PET-OMat-S (machine-learned potential) predicts that MnCoGa (space group #107) has an elastic modulus C44 of 83.03 GPa and a polycrystalline Poisson's ratio ν (Hill average) of 0.326.
PET-OMat-S (machine-learned potential) predicts that PdNi2Au3Sn6 (space group #164) has an elastic modulus C44 of 37.57 GPa, a polycrystalline Poisson's ratio ν (Hill average) of 0.358, a longitudinal wave speed cL in a polycrystal of 3.480 km s⁻¹, a polycrystalline shear wave velocity of 1.637 km s⁻¹ and a θD from the mean sound velocity of 199.4 K.